When interstitial O near the interface of SiO2 on GaN(1-100) (0.7 Å into the amorphous SiO2 from interface 1, bonded to 2 Ga + 1 Si at charge +2, bonded to 1 Ga + 1 Si at charge -2) is calculated with r²SCAN (remark: one site in one model; one charge is only metastable; the same calculation in HSE06 missed its lab check), the (0/-2) charge transition level above the VBM of GaN is 2.38 eV and the (-1/-2) charge transition level above the VBM of GaN is 2.53 eV.